{"compound": "ordered PtTe0.25Se0.75", "space_group": "#156", "method": "vdW-DF3-opt2", "volumetric mass density [g/cm³]": 11.31, "density of states at the Fermi energy [per eV per atom]": 0.539}
{"compound": "BaLu2ZnO5", "space_group": "Pnma", "method": "r2SCAN meta-GGA", "volumetric mass density [g/cm³]": 8.80, "decomposition energy (negative if stable) [meV atom⁻¹]": 7, "E_coh per atom [eV/atom]": 6.07}
{"compound": "SnF3", "space_group": "#148", "method": "r2SCAN+rVV10", "volumetric mass density [g/cm³]": 5.64, "decomposition energy (negative if stable) [meV atom⁻¹]": 38, "E_coh per atom [eV/atom]": 4.10}
{"compound": "MgMnGe3O8", "space_group": "#186", "method": "r2SCAN+U", "volumetric mass density [g/cm³]": 5.09, "decomposition energy (negative if stable) [meV atom⁻¹]": 65}
{"compound": "HfTi2C3", "space_group": "#164", "method": "r2SCAN meta-GGA", "volumetric mass density [g/cm³]": 7.85, "decomposition energy (negative if stable) [meV atom⁻¹]": 43, "E_coh per atom [eV/atom]": 7.40, "density of states at the Fermi energy [per eV per atom]": 0.13}
{"compound": "OsB2", "space_group": "P63/mmc", "method": "HSE06+D3", "volumetric mass density [g/cm³]": 13.45, "decomposition energy (negative if stable) [meV atom⁻¹]": 19, "experiment": "OsB2 (Pmmn): density 12.828 g/cm³ (X-ray)"}
{"compound": "RbKAs", "space_group": "#166", "method": "r2SCAN meta-GGA", "volumetric mass density [g/cm³]": 3.09, "decomposition energy (negative if stable) [meV atom⁻¹]": 22, "E_coh per atom [eV/atom]": 1.96}
{"compound": "ordered Hf0.5Zr0.5C", "space_group": "#166", "method": "r2SCAN meta-GGA", "volumetric mass density [g/cm³]": 9.54, "decomposition energy (negative if stable) [meV atom⁻¹]": 3, "E_coh per atom [eV/atom]": 7.88, "density of states at the Fermi energy [per eV per atom]": 0.12}
{"compound": "Ag3In8Ga", "space_group": "Pm-3m", "method": "r2SCAN meta-GGA", "volumetric mass density [g/cm³]": 7.47, "decomposition energy (negative if stable) [meV atom⁻¹]": 0, "E_coh per atom [eV/atom]": 2.60, "density of states at the Fermi energy [per eV per atom]": 0.32}
{"compound": "Ni4V2O9", "space_group": "#165", "method": "r2SCAN+U", "volumetric mass density [g/cm³]": 5.48, "decomposition energy (negative if stable) [meV atom⁻¹]": 70}
{"compound": "Na3PdC2", "space_group": "R-3m", "method": "vdW-DF-cx", "volumetric mass density [g/cm³]": 2.84, "decomposition energy (negative if stable) [meV atom⁻¹]": 212, "density of states at the Fermi energy [per eV per atom]": 0.34}
{"compound": "In2Ti5N4", "space_group": "#164", "method": "r2SCAN meta-GGA", "volumetric mass density [g/cm³]": 6.38, "E_coh per atom [eV/atom]": 5.74, "density of states at the Fermi energy [per eV per atom]": 0.615}
{"compound": "CsGaSb2", "space_group": "#33", "method": "r2SCAN+rVV10", "volumetric mass density [g/cm³]": 4.95, "decomposition energy (negative if stable) [meV atom⁻¹]": -9, "E_coh per atom [eV/atom]": 2.80}
{"compound": "Sn4Sb2Te", "space_group": "#166", "method": "r2SCAN meta-GGA", "volumetric mass density [g/cm³]": 6.60, "decomposition energy (negative if stable) [meV atom⁻¹]": 39, "density of states at the Fermi energy [per eV per atom]": 0.20}
{"compound": "Ni4VO4(PO4)F2", "space_group": "P21/c", "method": "r2SCAN+U", "volumetric mass density [g/cm³]": 4.49, "decomposition energy (negative if stable) [meV atom⁻¹]": 43}
{"compound": "chalcopyrite lithium thioindate", "space_group": "#122", "method": "r2SCAN meta-GGA", "volumetric mass density [g/cm³]": 3.38, "decomposition energy (negative if stable) [meV atom⁻¹]": -62, "E_coh per atom [eV/atom]": 3.60, "experiment": "LiInS2 (Pna21): density 3.52 g/cm³ (single crystal, as-grown, yellowish)"}
{"compound": "Hf4V2O13", "space_group": "#46", "method": "r2SCAN+U", "volumetric mass density [g/cm³]": 7.61, "decomposition energy (negative if stable) [meV atom⁻¹]": 152}
{"compound": "TiOs7B16", "space_group": "#187", "system": "spin polarisation off", "method": "r2SCAN meta-GGA", "volumetric mass density [g/cm³]": 11.95, "E_coh per atom [eV/atom]": 6.95, "density of states at the Fermi energy [per eV per atom]": 0.254}
{"compound": "ZnHf2Zr3Ta2O16", "space_group": "#2", "method": "r2SCAN meta-GGA", "volumetric mass density [g/cm³]": 8.36, "E_coh per atom [eV/atom]": 7.22}
{"compound": "Y3Ga3Cr2O12", "space_group": "Ia-3d", "method": "r2SCAN meta-GGA", "volumetric mass density [g/cm³]": 5.54, "decomposition energy (negative if stable) [meV atom⁻¹]": -12, "E_coh per atom [eV/atom]": 6.01}
{"compound": "ordered Cd0.5Zn0.5MnO2", "space_group": "#82", "method": "r2SCAN+U", "volumetric mass density [g/cm³]": 5.38, "decomposition energy (negative if stable) [meV atom⁻¹]": 42}
{"compound": "TiWO5", "space_group": "#14", "method": "r2SCAN+U", "volumetric mass density [g/cm³]": 6.58, "decomposition energy (negative if stable) [meV atom⁻¹]": 29}
{"compound": "YW2Si2C", "space_group": "#123", "method": "r2SCAN meta-GGA", "volumetric mass density [g/cm³]": 9.31, "decomposition energy (negative if stable) [meV atom⁻¹]": 85, "E_coh per atom [eV/atom]": 6.55, "density of states at the Fermi energy [per eV per atom]": 0.37}
{"compound": "HfTa3C4", "space_group": "#221", "method": "r2SCAN meta-GGA", "volumetric mass density [g/cm³]": 14.02, "decomposition energy (negative if stable) [meV atom⁻¹]": 11, "E_coh per atom [eV/atom]": 8.39, "density of states at the Fermi energy [per eV per atom]": 0.27}
{"compound": "LiFeRhSi3", "space_group": "#164", "method": "r2SCAN meta-GGA", "volumetric mass density [g/cm³]": 5.94, "decomposition energy (negative if stable) [meV atom⁻¹]": 259, "E_coh per atom [eV/atom]": 4.54, "density of states at the Fermi energy [per eV per atom]": 0.18}
{"compound": "Sb3AsSe5S", "space_group": "#156", "method": "r2SCAN+rVV10", "volumetric mass density [g/cm³]": 5.54, "decomposition energy (negative if stable) [meV atom⁻¹]": 41, "E_coh per atom [eV/atom]": 3.02}
{"compound": "CsHf2Zr4Si3Te6", "space_group": "#12", "method": "r2SCAN meta-GGA", "volumetric mass density [g/cm³]": 5.54, "decomposition energy (negative if stable) [meV atom⁻¹]": 66, "E_coh per atom [eV/atom]": 4.99, "density of states at the Fermi energy [per eV per atom]": 0.24}
{"compound": "CaLaSn6", "space_group": "#225", "method": "r2SCAN meta-GGA", "volumetric mass density [g/cm³]": 6.78, "decomposition energy (negative if stable) [meV atom⁻¹]": 29, "E_coh per atom [eV/atom]": 3.62, "density of states at the Fermi energy [per eV per atom]": 0.50}
{"compound": "Ca2BiO", "space_group": "#140", "method": "rev-vdW-DF2", "volumetric mass density [g/cm³]": 5.14, "decomposition energy (negative if stable) [meV atom⁻¹]": 92, "density of states at the Fermi energy [per eV per atom]": 0.12}
{"compound": "CdP2", "space_group": "Pna21", "method": "r2SCAN+rVV10", "volumetric mass density [g/cm³]": 4.18, "decomposition energy (negative if stable) [meV atom⁻¹]": -29, "E_coh per atom [eV/atom]": 2.98, "experiment": "density 4.19 g/cm³ (α, single crystal, directly measured density)"}
{"compound": "HfZr2Pd3Pt6", "space_group": "#123", "method": "r2SCAN meta-GGA", "volumetric mass density [g/cm³]": 15.87, "decomposition energy (negative if stable) [meV atom⁻¹]": 1, "density of states at the Fermi energy [per eV per atom]": 0.12}
{"compound": "Co2GaGe2", "space_group": "#164", "method": "r2SCAN meta-GGA", "volumetric mass density [g/cm³]": 8.23, "decomposition energy (negative if stable) [meV atom⁻¹]": 50, "E_coh per atom [eV/atom]": 4.08, "density of states at the Fermi energy [per eV per atom]": 0.30}